Formula, Symmetry, System, Method, Remark, Result
IrCsS2, P-3m1, -, r2SCAN+D3(BJ)-ATM, without LO-TO splitting, maximum zone-center phonon frequency (no LO-TO splitting) 346 cm^-1
TiO2, Pna21, under uniaxial strain of +2% in the [010] direction, GGA-PBEsol, -, energy relative to the unstrained structure 1.071 meV atom⁻¹; σ_uniaxial (tensile > 0) 0.733 GPa
Al5Nb3, Cmmm, -, r²SCAN, -, density 5.283 g/cc; average distance from each atom to its closest neighbor 2.745 angstrom; cell parameter a 8.140 angstrom; b-axis length 8.465 angstrom; c-axis length 3.773 angstrom; average distance from the Nb site to its 12 nearest neighbors 2.855 angstrom
ordered Si0.75Ge0.25C, P-43m, -, HSE, -, calculated band gap 2.45 eV